Calculated properties

Compound & Space group & Case & Method & Remark & Result & observed \\
\hline
In2GaBSb4 & Pm & - & DFT-PBEsol & - & average DOS within approximately ±0.2 eV of the Fermi level 0.062 states/eV per atom & - \\
Sn$_4$SSe$_3$ & P4/mmm & - & DFT (LDA) & - & volume 25.1 Å³ per atom & - \\
CdHgTe$_2$ & P3m1 & - & DFT-PBE & - & bulk modulus B$_0$ 34 GPa & - \\
half-Heusler ZrNiSn & - & - & MS2 & - & wavenumber of the lowest-lying optical phonon at the Brillouin zone centre (negative if imaginary) 201.5 cm^-1 & - \\
HgMgSe$_2$ & P3m1 & - & r2SCAN+rVV10 & doubtful: it includes the strain energy of another functional's geometry & formation energy from the elements -0.82 eV/atom & - \\
Ba$_2$LaSbO$_6$ & C2/m & - & DFT-PBE & - & effective mass of electrons 0.60 mₑ & - \\
zincblende BeS & F$\bar{4}$3m & - & PET-OMAD-S (machine-learned potential) & - & longitudinal sound velocity v$_l$ (polycrystalline) 8.552 km s⁻¹; polycrystalline shear wave velocity 5.098 km s⁻¹; elastic Debye temperature θ$_D$ 694.4 K & - \\
TiNbAl$_2$ & Fm$\bar{3}$m & - & optB88-vdW & without LO-TO splitting & maximum zone-center phonon frequency (no LO-TO splitting) 290 cm^-1 & - \\
AlGaHfMoO$_8$ & Cm & under biaxial strain of +2.4% in the (010) plane, other dimensions fixed & DFT-PBEsol & doubtful & effective mass of electrons 2.43 mₑ & - \\
PdHfO$_3$ & R$\bar{3}$ & - & DFT-PBE & - & calculated density 8.594 g/cm3; mean nearest-neighbor separation 2.085 angstrom; unit cell dimension a 5.491 angstrom; c 14.78 angstrom; mean bond length between the Pd site and its 6 nearest neighbours 2.276 angstrom & - \\
WCo$_2$ & P$\bar{3}$m1 & with the lattice vectors of FeCo$_2$ & PW91 & - & average DOS within approximately ±0.2 eV of the Fermi level 1.085 states/eV per atom; Fermi-surface average of v$_F$ 3.368 10⁵ m/s & - \\
ScIn$_3$O$_6$ & R3 & - & MACE-MPA-0 (machine-learned potential) & - & wavenumber of the lowest-lying optical phonon at the Brillouin zone centre (negative if imaginary) 124.9 cm^-1 & - \\
Mg$_2$Zn$_3$O$_5$ & R$\bar{3}$m & at 3 GPa & DFT (LDA) & - & computed band gap E$_g$ 2.33 eV & Zn0.6Mg0.4O (alloy, wurtzite, P63mc): optical gap = 4.35 eV (film, 298 K, direct-gap plot, excitonic edge, barrier layer, optical transmittance) \\
Ta$_2$MoSi$_6$ & C222 & - & DFT-PBEsol & - & formation energy from the elements -0.56 eV/atom & - \\
BaTiTe$_2$H$_2$ & Pmm2 & ε$_{biax}$ = +1.5% in the (100) plane & revPBE & - & computed minimum direct band gap 0.206 eV & - \\
wurtzite GaP & P6$_3$mc & under biaxial strain of +1.5% in the (0001) plane, other dimensions fixed & GFN1-xTB (tight binding) & - & strain energy per atom 5.197 meV atom⁻¹; mean in-plane stress σ$_∥$ (positive = tensile) 2.381 GPa & - \\